K3Cu3SeS2 (space group Cmcm) was studied in hybrid DFT (HSE06), where its calculated bandgap equals 1.63 eV.

Within hybrid DFT (HSE06), GaGeNbO6 (space group P-421m, #113) is found to have a calculated bandgap of 3.39 eV.

WHfC2 (space group P63/mmc, #194) was studied in DFT (r2SCAN), where its calculated bandgap equals 0.00 eV.

Nb2CaO6 (space group C2/m, #12) was studied in hybrid DFT (HSE06), where its calculated bandgap equals 5.27 eV.

BiCs3Se3 (space group P213, #198) was studied in DD-r2SCANH with spin-orbit coupling, where its calculated bandgap equals 3.34 eV.

ordered W0.25Mo0.75S2 (space group P63/mmc, #194) was studied in HSE06+D3, where its calculated bandgap equals 1.23 eV.

Cd2AgTe2I (space group Cmc21, #36) was studied in DFT (r2SCAN), where its calculated bandgap equals 1.36 eV.

Within DFT (r2SCAN), InZr6Sb (space group Pm-3, #200) is found to have a calculated bandgap of 0.00 eV.